First-principles data

Crystal  System  Method  Remark  H dissociation energy to interstitial H 4.7 Å into a-HfO$_2$, E$_F$ at the VBM of a-InGaZn$_4$O$_7$ [eV]  Binding energy relative to interstitial H 4.7 Å into amorphous HfO$_2$, bound positive, midgap Fermi level of amorphous InGaZn$_4$O$_7$ [eV]  Binding energy versus interstitial H 4.7 Å into amorphous HfO$_2$, positive if bound, n-type limit with E$_F$ at the a-InGaZn$_4$O$_7$ CBM [eV]
O-deficient site (V_O) with added H close to the a-HfO$_2$/a-InGaZn$_4$O$_7$ interface  1.0 Å from interface 1 on the amorphous HfO$_2$ side  r2SCAN  one site in one model; the defect moves or rebonds away from this site; a lower structure may be missing; the passivant doesn't stay bonded at the defect; includes a wider rearrangement of the stack; its depth differs with its charge; not checked against measurements  -1.02  -1.02  -1.02